First-principles data

According to r2SCAN+D3(BJ), CsNa2Bi (space group R3m) (remark: doubtful: it includes the strain energy of another functional's geometry) has a formation energy of -0.47 eV per atom. According to PBEsol+D3, CaLa2O4 (space group Cmcm) (remark: doubtful: it includes the strain energy of another functional's geometry) has a formation energy of -3.32 eV per atom. According to LDA, Ni2Cu4Al9 (space group P-3m1) (remark: doubtful: it includes the strain energy of another functional's geometry) has a formation energy of -0.37 eV per atom. According to HSE06, La2ZrO2 (space group I4/mmm) has a formation energy of -1.82 eV per atom. At the PET-OMat-S (machine-learned potential) level, Al5N2P2As (space group I-4m2) shows a formation energy of -0.64 eV per atom. At the PBEsol level, BaSrInVO6 (space group F-43m) shows a formation energy of -2.52 eV per atom. According to r2SCAN, In2GaSb3 (space group C2/m) (C2/m order) has a formation energy of 0.00 eV per atom. According to WC, Au5Zn4Ge (space group P4/mmm) (remark: doubtful: it includes the strain energy of another functional's geometry) has a formation energy of -0.14 eV per atom.